V6AlGe (space group Pm-3, cubic) by HISS → density of states within about 0.4 eV of the Fermi level 0.699 states/eV per atom, spin polarisation near the Fermi level -52.20 %, largest spin moment on one atom 0.389 μB